First-principles data

With SevenNet-l3i5 (machine-learned potential), we obtain for KGeF2Cl in P21/m a bulk elastic modulus of 10 GPa.
Calculations on MgHg2Te3 in Cc with DFT (PBEsol) yield a bulk elastic modulus of 40 GPa.
Calculations on Hg$_5$S$_2$Se$_3$ in Cm with PET-MAD-S 1.6 (machine-learned potential) yield a bulk elastic modulus of 49 GPa.
Calculations on Zr$_3$HfTi$_2$Ge$_2$P in Amm2 with PET-OMAD-S (machine-learned potential) yield a bulk elastic modulus of 130 GPa.
Calculations on MgCdS2 in P-4m2 with DFT (PBEsol) yield a bulk elastic modulus of 60 GPa.
Calculations on TiSnPtS$_4$Se$_2$ in Cm with PET-OMat-S+D3(BJ) (machine-learned potential) (remark: doubtful: it relaxed to a cell whose proportions differ from the given one's by over 8%) yield a bulk elastic modulus of 45 GPa.
With DFT (PBEsol), we obtain for NaBaSrO6I in F-43m a bulk elastic modulus of 88 GPa.
With DFT (PBEsol), we obtain for Y$_{10}$CdAg in I4/mmm a bulk elastic modulus of 46 GPa.
Calculations on Cd2Si2SbAs3 in C2 with DFT (PBEsol) yield a bulk elastic modulus of 62 GPa.
With DFT (PBEsol), we obtain for YbNi2P2 in Fmmm (remark: doubtful: it relaxed to a cell whose proportions differ from the given one's by over 8%) a bulk elastic modulus of 151 GPa.
Calculations on HfNbAg$_2$Ge$_4$ in Imma with PET-OMat-S (machine-learned potential) yield a bulk elastic modulus of 108 GPa.
With hybrid DFT (HSE06), we obtain for TiAuTl in F-43m a bulk elastic modulus of 115 GPa.
Calculations on In$_5$GaAl$_2$N$_2$P$_6$ in Cm with PET-OMAD-S (machine-learned potential) yield a bulk elastic modulus of 81 GPa.
Calculations on NbMo$_3$S$_4$Se$_4$ in P-6m2 with GFN1-xTB (tight binding) (remark: doubtful: it relaxed to a cell whose proportions differ from the given one's by over 8%) yield a bulk elastic modulus of 50 GPa.
Calculations on Cu4In4Te3SeS4 in P1 with PET-OMat-S+D3(BJ) (machine-learned potential) yield a bulk elastic modulus of 59 GPa.
With DFT (PBEsol), we obtain for Sc4SnSe2S in Imma a bulk elastic modulus of 85 GPa.
Calculations on La3YSc2O6 in C2/m with MACE-MPA-0 (machine-learned potential) yield a bulk elastic modulus of 95 GPa.
Calculations on In$_2$Ga$_2$AlN$_5$ in Cm with DFT (PBEsol) yield a bulk elastic modulus of 166 GPa.
Calculations on Rb$_2$NiS$_2$ in Immm with MACE-MPA-0+D3(BJ) (machine-learned potential) yield a bulk elastic modulus of 38 GPa.
Calculations on Cd$_2$HgS$_2$Se in Cmc2$_1$ with DFT (PBEsol) yield a bulk elastic modulus of 58 GPa.
Calculations on Zn$_2$HgIn$_3$P$_3$S$_3$ in Cm with PET-MAD-S 1.6+D3(BJ) (machine-learned potential) yield a bulk elastic modulus of 66 GPa.
Calculations on NiCu$_3$Al in R3m with EAM (force field) yield a bulk elastic modulus of 85 GPa.
Calculations on Cu$_5$Ge in C2/m with SevenNet-0 (machine-learned potential) yield a bulk elastic modulus of 127 GPa.
Calculations on HfP$_2$O$_6$Cl$_2$ in P-3m1 with SevenNet-0+D3(BJ) (machine-learned potential) yield a bulk elastic modulus of 37 GPa.
With DFT (PBEsol), we obtain for In$_3$Ga$_2$Te$_3$Se$_2$ in I4/mmm a bulk elastic modulus of 54 GPa.
Calculations on NaAgTa$_2$N$_4$ in I-4 with PET-OMAD-S (machine-learned potential) yield a bulk elastic modulus of 98 GPa.
With PET-OMAD-S (machine-learned potential), we obtain for TiNbPdZn in P4mm a bulk elastic modulus of 151 GPa.
Calculations on Ag$_2$CuAl$_2$ in R-3m with EAM (force field) yield a bulk elastic modulus of 107 GPa.
With MACE-MPA-0 (machine-learned potential), we obtain for Ca$_2$LaYGa$_4$Si$_3$Ge in Cm a bulk elastic modulus of 59 GPa.
Calculations on Ru2CoNi in P-6m2 with PET-OMat-S (machine-learned potential) yield a bulk elastic modulus of 233 GPa.
Calculations on Zn$_2$AlGa$_3$Se$_8$ in R-3m with GAM yield a bulk elastic modulus of 51 GPa.
With DFT (PBEsol), we obtain for SrAlGaS$_4$ in I222 a bulk elastic modulus of 39 GPa.